Computed values

Calculations on Ru on Ti's site in tetragonal SrTiO3 in I4/mcm (charge 0, spin 1, about C1 symmetry, nucleus: Ru with 6 O at 1.90 to 2.01 Å, part of the defect and with the most spin) with DD-PBE0 on HSE06 geometries (remark: transition-metal guests' couplings missed their lab check; some of the distortion may be the host's own; the orbital term is left out, and may be large) yield a ¹⁰¹Ru isotropic hyperfine constant of 68.9 MHz and an axial component b of the ¹⁰¹Ru hyperfine tensor (A∥ = A_iso + 2b) of -17.2 MHz.